compound; space group; case; functional; remark; result
S2 Se2 V1 W1; P-6m2, no. 187; phosphorus dopant on a selenium site, 1 in every 8 substituted; DFT-PBE; doubtful; M_tot per cell 2.555 Bohr magnetons
Ge5SiN8; I-4; O substituting for N (next to 3 Ge), 1 in 16; PBE+D3(BJ); doubtful; "M_tot per cell 0.407 Bohr magnetons; maximum local spin moment 0.104 Bohr magnetons"
InGaO3; R3c; Mo substituting for In, 25% Mo; DFT-PBEsol; -; M_tot per cell 2.92 Bohr magnetons
Mo3 Se1 Te7 W1; P3m1, no. 156; neutral vacant molybdenum site (site 1 of 3), calculated in a cell of 36 atoms; rVV10; doubtful: the moment doesn't fit the electron count, so bands are partly filled on this k-mesh; "M_tot per cell 0.532 Bohr magnetons; maximum local spin moment 0.175 Bohr magnetons"
Al2 Ga1 In1 O6; R3, no. 146; cadmium dopant on a gallium site, 1 in every 4 substituted; DFT (LDA); -; "M_tot per cell 1 Bohr magnetons; maximum local spin moment 0.107 Bohr magnetons"
O2 Zr1; P42/nmc, no. 137; neutral vacant zirconium site, calculated in a cell of 24 atoms; DFT-PBEsol; -; "M_tot per cell 4 Bohr magnetons; maximum local spin moment 0.558 Bohr magnetons"
Cl4 N1 Re1; I4, no. 79; neutral chlorine on the nitrogen site, calculated in a cell of 24 atoms; r2SCAN+rVV10; doubtful; M_tot per cell 2 Bohr magnetons
YNbO4; P21; neutral Nb vacancy, 24-atom cell; DFT-PBE; -; "M_tot per cell 0.979 Bohr magnetons; maximum local spin moment 0.420 Bohr magnetons"
Li1 Mn2 Na1 O4; Pmm2, no. 25; nickel dopant on a manganese site (site 2 of 2), 25% Ni-doped; DFT-PBEsol; -; "M_tot per cell 11 Bohr magnetons; maximum local spin moment 3.575 Bohr magnetons"
Mo2S3Te; P3m1; neutral Mo vacancy (next to 3 S and 3 Te), 24-atom cell; DFT (LDA); doubtful; M_tot per cell 0.000 Bohr magnetons
alpha-Ga2O3; R-3c, no. 167; neutral vacant gallium site, calculated in a cell of 40 atoms; WC; -; "M_tot per cell 3 Bohr magnetons; maximum local spin moment 0.433 Bohr magnetons"
Ge1 N4 Si2; Pm, no. 6; neutral vacant silicon site (site 2 of 4), calculated in a cell of 28 atoms; MS2; -; "M_tot per cell 4 Bohr magnetons; maximum local spin moment 0.722 Bohr magnetons"
Ga1 In1 S1 Se1; P3m1, no. 156; neutral vacant indium site (next to 1 Ga and 3 S), calculated in a cell of 32 atoms; PBE+D3(BJ); doubtful; "M_tot per cell 0.223 Bohr magnetons; maximum local spin moment 0.051 Bohr magnetons"
Ba1 H2 Se2 Ti1; Pmm2, no. 25; bismuth dopant on a selenium site (6-fold site), 1 in every 8 substituted; r2SCAN+rVV10; doubtful; M_tot per cell 1 Bohr magnetons
Fe1 In2 Mn1 O6; P-6m2, no. 187; neutral native oxygen interstitial, calculated in a cell of 30 atoms; DFT-PBE; not the ground state; "M_tot per cell 22.29 Bohr magnetons; maximum local spin moment 3.099 Bohr magnetons"
willemite-II Si3N4; I-43d; neutral Si vacancy, 28-atom cell; PBE+D3; -; "M_tot per cell 4 Bohr magnetons; maximum local spin moment 0.711 Bohr magnetons"
Li2 O6 Te1 Zr1; R3, no. 146; neutral vacant zirconium site, calculated in a cell of 40 atoms; DFT-PBE; -; "M_tot per cell 4 Bohr magnetons; maximum local spin moment 0.531 Bohr magnetons"
ordered HfSe1.5Te0.5; P21/m, no. 11; neutral vacant selenium site (site 1 of 3), calculated in a cell of 24 atoms; r2SCAN+rVV10; doubtful: the moment doesn't fit the electron count, so bands are partly filled on this k-mesh; "M_tot per cell 1.695 Bohr magnetons; maximum local spin moment 0.258 Bohr magnetons"
ordered Ge1.5Si1.5N4; P-6, no. 174; aluminum dopant on a germanium site, 1 in every 6 substituted; revPBE; doubtful: the moment doesn't fit the electron count, so bands are partly filled on this k-mesh; "M_tot per cell 0.852 Bohr magnetons; maximum local spin moment 0.219 Bohr magnetons"
ordered KBr0.5Cl0.5; P4/mmm, no. 123; neutral vacant chlorine site, calculated in a cell of 32 atoms; DFT (r2SCAN); -; "M_tot per cell 1.003 Bohr magnetons; maximum local spin moment 0.011 Bohr magnetons"
Li2WO4; Fd-3m; Ta substituting for W, 1 in 4; SCAN; -; "M_tot per cell 1 Bohr magnetons; maximum local spin moment 0.159 Bohr magnetons"
Cd1 Mg7 S6 Te2; P3m1, no. 156; gold dopant on a magnesium site (site 3 of 7), 14.3% Au-doped; HSEsol; doubtful; "M_tot per cell 0.006 Bohr magnetons; maximum local spin moment 0.001 Bohr magnetons"
InAlP2; P3m1; Si substituting for P (next to 1 Al and 3 In), 1 in 18; PW91; doubtful; "M_tot per cell 0.500 Bohr magnetons; maximum local spin moment 0.128 Bohr magnetons"
Ge2 N4 Si1; Cc, no. 9; neutral vacant germanium site (site 1 of 2), calculated in a cell of 28 atoms; DFT (LDA); -; "M_tot per cell 4 Bohr magnetons; maximum local spin moment 0.769 Bohr magnetons"
Al2 La1 O6 Y1; R32, no. 155; tin dopant on an aluminum site, 1 in every 8 substituted; DFT (r2SCAN); -; "M_tot per cell 1 Bohr magnetons; maximum local spin moment 0.139 Bohr magnetons"
Ba1 O6 Sc1 Sr1 Ta1; F-43m, no. 216; lead dopant on a scandium site, 1 in every 4 substituted; DFT-PBEsol; doubtful; "M_tot per cell 0.407 Bohr magnetons; maximum local spin moment 0.120 Bohr magnetons"
Cd1 O6 Sn2 Zn1; R3, no. 146; neutral vacant cadmium site, calculated in a cell of 40 atoms; DFT-PBEsol; -; "M_tot per cell 2 Bohr magnetons; maximum local spin moment 0.154 Bohr magnetons"
ordered Sn0.5Si0.5O2; C2221, no. 20; chlorine dopant on an oxygen site (site 2 of 2), 12.5% Cl-doped; DFT (r2SCAN); -; "M_tot per cell 1 Bohr magnetons; maximum local spin moment 0.420 Bohr magnetons"
Ca1 Mo2 O8 Pb1; I-4, no. 82; neutral hydrogen at an interstitial site, calculated in a cell of 24 atoms; DFT-PBEsol; -; "M_tot per cell 1 Bohr magnetons; maximum local spin moment 0.366 Bohr magnetons"
Ba2HfZrO6; P4/mmm; Nb substituting for Hf, 1 in 4; DFT (r2SCAN); doubtful: the moment doesn't fit the electron count, so bands are partly filled on this k-mesh; "M_tot per cell 0.630 Bohr magnetons; maximum local spin moment 0.224 Bohr magnetons"
Pb3 Se2 Te1; P-3m1, no. 164; gallium dopant on a lead site (next to 3 Se and 3 Te), 16.7% Ga doping, in-plane biaxial strain of -1.5%, (0001) orientation (pseudocubic {111}); DFT-PBEsol; doubtful; "M_tot per cell 0.469 Bohr magnetons; maximum local spin moment 0.089 Bohr magnetons"
Mo4 S5 Se1 Te2; P3m1, no. 156; neutral vacant molybdenum site (site 4 of 4), calculated in a cell of 36 atoms; rev-vdW-DF2; doubtful; "M_tot per cell 0.395 Bohr magnetons; maximum local spin moment 0.076 Bohr magnetons"